With r²SCAN, we obtain for TiW₄C₅ in R3̄m, No. 166 a bulk modulus of 374 GPa.